GaB4N3P2 (R3m); revTPSS; calculated bandgap energy: 0.28 eV
Eu2Pt intermetallic (Fm-3m); PBEsol+SOC; density of states N(E) averaged over approximately EF ± 0.2 eV: 3.298 states/eV per atom; maximum site-projected spin moment: 6.532 μ_B; maximum on-site orbital magnetic moment (absolute value): 0.389 μ_B
W2MoCo2Ni7 intermetallic (C2/m), (010) in-plane biaxial strain of -1.5%; DFT (r2SCAN); cell volume per atom: 11.4 Å^3/atom
strontium nickel oxide Sr3Ni2O5 (Immm); MACE-MPA-0 (machine-learned potential); K0: 75 GPa
Hg2PoTe (P4/mmm); HSE12; calculated bandgap energy: 0.00 eV
lead bismuth tantalum oxide Pb2BiTaO6 (P4/mmm), pressure: 2 GPa; MACE-MPA-0 (machine-learned potential); cell volume per atom: 15.4 Å^3/atom
Ta2RuPt intermetallic (Cmmm), +1.6% strain applied along the [001] axis; DFT (r2SCAN); density of states N(E) averaged over approximately EF ± 0.2 eV: 0.508 states/eV per atom; strain energy: 2.508 meV per atom; σ (uniaxial, tension positive): 3.269 GPa
Sc3CoMn2 intermetallic (P4/mmm); DFT (PBEsol); formation energy per atom: -0.02 eV/atom